MgCo₂O₃ (magnesium cobalt oxide) (No. 65) / r2SCAN+U / formation energy: -1.8 eV/atom
Lu₂NiO₅ (lutetium nickel oxide) (No. 14) / r2SCAN+U / formation energy: -2.7 eV/atom
MgAuInSe₂ (magnesium gold indium selenide) (No. 156) / r2SCAN+rVV10 / formation energy: -0.7 eV/atom
K₃Cu₃P₂ (potassium copper phosphide) (No. 166), light: 638, lifetime: 1, gap: HSE06, bands: semilocal, shift: -0.3 / HSE06, with a shift set by hand (remark: with an input set by hand) / calculated band gap in the cell: 1.80 eV
Sr₇Ti₂Ta₄O₂₁ (strontium titanium tantalum oxide) (No. 155), no spin / DFT-r2SCAN / density: 6.68 g/cm³ / cohesive energy: 6.69 eV/atom
SrCuO (Cmcm) / DFT-r2SCAN / magnetic moment: 0.0 μB/atom
Cs₂Ag₂HgAs₂ (cesium silver mercury arsenide) (No. 12) / r2SCAN+rVV10 / density: 5.11 g/cm³ / energy above competing phases: 51 meV/atom / cohesive energy: 2.44 eV/atom
ordered NiTe₀.₅S₀.₅ (No. 187) / r2SCAN+rVV10 / density: 6.96 g/cm³ / energy above competing phases: 139 meV/atom / cohesive energy: 4.08 eV/atom / states at Fermi level: 0.11 per eV per atom
K2NiF4-type Ba₂RuO₄ / DFT-r2SCAN / calculated band gap: 0.0 eV
α-LiAlH₄ (No. 14) / r2SCANh (remark: the crystal is unstable) / energy to give off H2: 0.09 eV per molecule
cristobalite-like BPO₄ / DFT-r2SCAN / formation energy: -2.5 eV/atom
FeSeF₇ (No. 166) / r2SCAN+U+rVV10 / density: 2.67 g/cm³ / energy above competing phases: 149 meV/atom
BiRhO₃ (bismuth rhodium oxide) (No. 161) / DFT-r2SCAN / density: 9.65 g/cm³ / energy above competing phases: 37 meV/atom / cohesive energy: 4.31 eV/atom
Nb₁₀V₇Ge₃ (niobium vanadium germanide) (No. 12) / DFT-r2SCAN / volume: 16 Å³/atom
Be₃Al₂C₃ (beryllium aluminum carbide) (No. 156) / DFT-HSE06 / calculated band gap: 1.6 eV
NaSbO₃ (No. 46) / DFT-r2SCAN / magnetic moment: 0.0 μB/atom
BaYAuTeSe₂ (No. 12) / r2SCAN+rVV10 / volume: 29 Å³/atom
Y₂IrO₅ (yttrium iridium oxide) (No. 2) / DFT-r2SCAN (remark: the magnetic order is undecided) / magnetic moment: 0.1 μB/atom
KSiNH₄F₁₄ (No. 1) / DFT-r2SCAN / density: 2.15 g/cm³ / cohesive energy: 3.42 eV/atom
Ti₄Mn₄Al intermetallic (No. 148) / DFT-PBEsol / magnetic moment: 0.3 μB/atom
Sb5B24O2N22Br6F (P1) / r2SCAN+rVV10 / magnetic moment: 0.0 μB/atom
HfWO₄ (hafnium tungsten oxide) (No. 14), (100) face / DFT-r2SCAN / surface energy: 1.7 J/m2
Y2Zr2O2N2I3F (P-3m1) / r2SCAN+rVV10 / bulk modulus: 53 GPa
LuOsPd (P1) / DFT-r2SCAN / formation energy: -0.6 eV/atom
CrFeGe (chromium iron germanide) (No. 57) / DFT-r2SCAN / volume: 14 Å³/atom
Mn₂Pd₂ZnAl intermetallic (No. 123) / DFT-r2SCAN / density: 7.89 g/cm³ / energy above competing phases: 26 meV/atom / cohesive energy: 3.80 eV/atom / states at Fermi level: 0.35 per eV per atom
AuSb₄P₅ (No. 10) / r2SCAN+rVV10 / magnetic moment: 0.0 μB/atom
Ti₂VGa intermetallic (No. 216) / DFT-r2SCAN / volume: 16 Å³/atom
Co₂PdPtGe₂ (cobalt palladium platinum germanide) (No. 11) / DFT-r2SCAN / formation energy: -0.2 eV/atom
Ge2ON2 (Pnnm) / DFT-r2SCAN / magnetic moment: 0.0 μB/atom
Hf₂TiO₅ (hafnium titanium oxide) (No. 14) / r2SCAN+U / calculated least direct gap: 1.19 eV
BaNi2HfO6 (C2/m) / r2SCAN+U / volume: 12 Å³/atom